First-principles data

| compound | system | method | remark | result |
|---|---|---|---|---|
| a-InZnO (In:Zn = 5:1) | O atom (of a hydroxyl; neighbours Zn at 2.02 Å (which has 4 O), In at 2.18 Å (6 O), In at 2.37 Å (6 O); H at 0.992 Å; 0.99 Å from the defect) at interstitial H (charge +1; as a hydroxyl; nearest metals Zn at 2.4 Å, In at 2.6 Å, In at 2.7 Å, In at 3.0 Å and In at 3.1 Å), convolved with a 1 eV broadening function, energies calibrated on the observed peak of ZnO | LAK with a full core hole on r2SCAN geometries | not checked against measurements; a learned potential made the glass | O K-edge XANES peak height (absolute cross section, peak 1 of 2) 0.86 Mb; oxygen K-edge photoabsorption cross section at peak 2 of 2 1.34 Mb |
| amorphous In-Ga oxide (In:Ga = 1:5) | O atom (neighbours Ga at 1.84 Å (which has 4 O), Ga at 1.90 Å (5 O), Ga at 2.00 Å (5 O)), defect-free, quenched sample 2, 1 eV broadening, energy scale calibrated to ZnO's measured peak | r2SCAN with half a core hole | not checked against measurements; a learned potential made the glass | O K-edge XANES peak height (absolute cross section, peak 1 of 3) 1.28 Mb; oxygen K-edge photoabsorption cross section at peak 2 of 3 0.98 Mb; O K-edge XAS peak height (absolute cross section, 3rd of 3 peaks) 0.96 Mb |
| InGaZnO4 (amorphous, low density, 5.53 g/cm³) | O atom (neighbours Zn at 1.87 Å (which has 3 O), Zn at 1.90 Å (4 O), In at 2.07 Å (4 O)), melt-quench model no. 8, without defects, 1 eV smearing, energy calibration from the experimental ZnO peak position | r2SCAN with a full core hole | not checked against measurements; a learned potential made the glass | O K-edge XANES peak height (absolute cross section, peak 1 of 4) 0.93 Mb; oxygen K-edge photoabsorption cross section at peak 2 of 4 0.79 Mb; O K-edge XAS peak height (absolute cross section, 3rd of 4 peaks) 0.51 Mb; O K-edge NEXAFS peak height (absolute cross section, 4th of 4 peaks) 0.51 Mb |
| In-Ga-Zn oxide (amorphous, 1:1:4 metal atomic ratio) | O atom (neighbours Zn at 1.99 Å (which has 4 O), Zn at 2.07 Å (3 O), In at 2.11 Å (5 O), In at 2.22 Å (6 O); 3.22 Å from the defect) at an O vacancy (charge 0; the missing O was bonded to 4 Zn; nearest metals Zn at 1.6 Å, Zn at 1.7 Å, Zn at 1.8 Å, Zn at 1.8 Å and Ga at 3.5 Å), convolved with a 1 eV broadening function, energies calibrated on the observed peak of ZnO | r2SCAN with a full core hole | not checked against measurements; a learned potential made the glass | O K-edge XANES peak height (absolute cross section, peak 1 of 3) 1.00 Mb; oxygen K-edge photoabsorption cross section at peak 2 of 3 0.70 Mb; O K-edge XAS peak height (absolute cross section, 3rd of 3 peaks) 0.50 Mb |
| In-Ga-Zn oxide (amorphous, 2:3:1 metal atomic ratio) | O atom (neighbours Ga at 1.93 Å (which has 4 O), In at 2.22 Å (6 O), Zn at 2.22 Å (4 O), In at 2.34 Å (6 O); 3.91 Å from the defect) at an O vacancy (charge +2; the missing O was bonded to 1 In and 2 Ga; nearest metals In at 1.9 Å, Ga at 2.5 Å, Ga at 2.6 Å, Ga at 3.0 Å and Ga at 3.3 Å), convolved with a 1 eV broadening function, energies calibrated on the observed peak of ZnO | LAK with a full core hole on r2SCAN geometries | not checked against measurements; a learned potential made the glass | O K-edge XANES peak cross-section (only peak) 1.26 Mb |
| amorphous In-Zn oxide (In:Zn = 1:3) | O atom (neighbours Zn at 1.92 Å (which has 4 O), Zn at 1.94 Å (5 O), In at 2.12 Å (5 O), In at 2.23 Å (6 O)), defect-free, quenched sample 7, 1 eV broadening, energy scale calibrated to ZnO's measured peak | r2SCAN with half a core hole | not checked against measurements; a learned potential made the glass | O K-edge XANES peak height (absolute cross section, peak 1 of 2) 1.03 Mb; oxygen K-edge photoabsorption cross section at peak 2 of 2 1.13 Mb |
| amorphous In-Ga-Zn oxide (In:Ga:Zn = 2:1:3) | O atom (neighbours Zn at 1.90 Å (which has 4 O), Zn at 1.99 Å (5 O), In at 2.18 Å (5 O), Ga at 2.19 Å (5 O)), defect-free, quenched sample 2, 1 eV broadening, energy scale calibrated to ZnO's measured peak | r2SCAN with a full core hole | not checked against measurements; a learned potential made the glass | O K-edge XANES peak height (absolute cross section, peak 1 of 2) 1.14 Mb; oxygen K-edge photoabsorption cross section at peak 2 of 2 0.85 Mb |
| a-InZnO (In:Zn = 1:2) | O atom (neighbours Zn at 1.98 Å (which has 4 O), Zn at 2.03 Å (4 O), In at 2.20 Å (5 O), In at 2.24 Å (6 O)), melt-quench model no. 6, without defects, 1 eV smearing, energy calibration from the experimental ZnO peak position | LAK with a full core hole on r2SCAN geometries | not checked against measurements; a learned potential made the glass | O K-edge XANES peak height (absolute cross section, peak 1 of 2) 1.11 Mb; oxygen K-edge photoabsorption cross section at peak 2 of 2 0.38 Mb |
| a-InGaO (In:Ga = 1:2) | O atom (neighbours Ga at 1.83 Å (which has 4 O), Ga at 1.93 Å (4 O), Ga at 1.94 Å (5 O)), melt-quench model no. 6, without defects, 1 eV smearing, energy calibration from the experimental ZnO peak position | r2SCAN with half a core hole | not checked against measurements; a learned potential made the glass | O K-edge XANES peak height (absolute cross section, peak 1 of 2) 1.33 Mb; oxygen K-edge photoabsorption cross section at peak 2 of 2 1.09 Mb |
| a-GaZnO (Ga:Zn = 2:1) | O atom (neighbours Ga at 1.84 Å (which has 4 O), Ga at 1.87 Å (5 O), Zn at 2.08 Å (4 O), Zn at 2.17 Å (5 O); 2.47 Å from the defect) at an O vacancy (charge +2; the missing O was bonded to 3 Ga; nearest metals Ga at 2.4 Å, Ga at 2.5 Å, Ga at 2.6 Å, Ga at 2.8 Å and Zn at 3.0 Å), convolved with a 1 eV broadening function, energies calibrated on the observed peak of ZnO | r2SCAN with half a core hole | not checked against measurements; a learned potential made the glass; includes a lasting rearrangement of the glass | O K-edge XANES peak height (absolute cross section, peak 1 of 2) 1.17 Mb; oxygen K-edge photoabsorption cross section at peak 2 of 2 1.19 Mb |
| In-Ga-Zn oxide (amorphous, 1:3:2 metal atomic ratio) | O atom (neighbours Ga at 1.82 Å (which has 4 O), Ga at 1.92 Å (4 O), Zn at 1.99 Å (4 O)), melt-quench model no. 5, without defects, 1 eV smearing, energy calibration from the experimental ZnO peak position | LAK with a full core hole on r2SCAN geometries | not checked against measurements; a learned potential made the glass | O K-edge XANES peak height (absolute cross section, peak 1 of 3) 1.06 Mb; oxygen K-edge photoabsorption cross section at peak 2 of 3 0.83 Mb; O K-edge XAS peak height (absolute cross section, 3rd of 3 peaks) 0.55 Mb |
| amorphous In-Ga-Zn oxide (In:Ga:Zn = 1:4:1) | O atom (neighbours Ga at 1.85 Å (which has 5 O), Ga at 1.86 Å (4 O), Zn at 2.05 Å (5 O), Ga at 2.07 Å (6 O)), defect-free, quenched sample 7, 1 eV broadening, energy scale calibrated to ZnO's measured peak | LAK with a full core hole on r2SCAN geometries | not checked against measurements; a learned potential made the glass | O K-edge XANES peak height (absolute cross section, peak 1 of 4) 1.40 Mb; oxygen K-edge photoabsorption cross section at peak 2 of 4 0.59 Mb; O K-edge XAS peak height (absolute cross section, 3rd of 4 peaks) 0.58 Mb; O K-edge NEXAFS peak height (absolute cross section, 4th of 4 peaks) 0.52 Mb |
| amorphous Ga-Zn oxide (Ga:Zn = 1:5) | O atom (neighbours Zn at 1.88 Å (which has 4 O), Zn at 1.95 Å (4 O), Zn at 1.97 Å (4 O), Zn at 2.34 Å (5 O)), defect-free, quenched sample 2, 1 eV broadening, energy scale calibrated to ZnO's measured peak | r2SCAN with half a core hole | not checked against measurements; a learned potential made the glass | O K-edge XANES peak height (absolute cross section, peak 1 of 3) 1.14 Mb; oxygen K-edge photoabsorption cross section at peak 2 of 3 1.20 Mb; O K-edge XAS peak height (absolute cross section, 3rd of 3 peaks) 0.52 Mb |
| amorphous Ga2O3 | O atom (neighbours Ga at 1.84 Å (which has 4 O), Ga at 1.88 Å (5 O), Ga at 1.89 Å (4 O)), defect-free, quenched sample 5, 1 eV broadening, energy scale calibrated to ZnO's measured peak | LAK with a full core hole on r2SCAN geometries | not checked against measurements; a learned potential made the glass | O K-edge XANES peak height (absolute cross section, peak 1 of 3) 1.27 Mb; oxygen K-edge photoabsorption cross section at peak 2 of 3 1.21 Mb; O K-edge XAS peak height (absolute cross section, 3rd of 3 peaks) 0.34 Mb |
| In-Ga-Zn oxide (amorphous, 1:3:6 metal atomic ratio) | O atom (of a hydroxyl; neighbours Zn at 2.02 Å (which has 4 O), Zn at 2.08 Å (4 O), In at 2.46 Å (5 O); H at 0.989 Å; 0.99 Å from the defect) at interstitial H (charge +1; as a hydroxyl; nearest metals Zn at 2.2 Å, Zn at 2.4 Å, Ga at 2.4 Å, In at 2.7 Å and Zn at 2.8 Å), convolved with a 1 eV broadening function, energies calibrated on the observed peak of ZnO | LAK with a full core hole on r2SCAN geometries | not checked against measurements; a learned potential made the glass | O K-edge XANES peak height (absolute cross section, peak 1 of 3) 1.01 Mb; oxygen K-edge photoabsorption cross section at peak 2 of 3 1.14 Mb; O K-edge XAS peak height (absolute cross section, 3rd of 3 peaks) 0.41 Mb |
| In-Ga-Zn oxide (amorphous, 4:1:1 metal atomic ratio) | O atom (neighbours Ga at 1.95 Å (which has 5 O), In at 2.14 Å (5 O), In at 2.16 Å (6 O), In at 2.20 Å (6 O)), melt-quench model no. 5, without defects, 1 eV smearing, energy calibration from the experimental ZnO peak position | r2SCAN with half a core hole | not checked against measurements; a learned potential made the glass | O K-edge XANES peak height (absolute cross section, peak 1 of 3) 1.04 Mb; oxygen K-edge photoabsorption cross section at peak 2 of 3 1.09 Mb; O K-edge XAS peak height (absolute cross section, 3rd of 3 peaks) 1.01 Mb |